crystal, system, functional, remark, result
an O vacancy with added S near the interface of amorphous SiO2 on amorphous InGaZnO4, 1.6 Å into the amorphous SiO2 from interface 1, HISS, one site in one model; not checked against measurements, "passivation energy ΔE_pass relative to solid orthorhombic S8 (negative = exothermic), E_F at midgap of amorphous InGaZnO4 1.65 eV; H2S passivation energy with H2 as by-product, negative when exothermic, Fermi level mid-gap in amorphous InGaZnO4 2.14 eV"
normal Si–Si bond plus one extra S atom near the interface of SiO2 with Si0.75Ge0.25(001) pseudomorphically strained to Si, 1.6 Å into the Si0.75Ge0.25 from interface 1, HSE06, one site in one model; not checked against measurements, "passivation reaction energy (negative if exothermic) exchanging atoms with orthorhombic S8 (Fermi level at mid-gap of Si0.75Ge0.25) -0.65 eV; passivation reaction energy (negative if exothermic) from H2S, releasing H2 (Fermi level at mid-gap of Si0.75Ge0.25) -0.23 eV"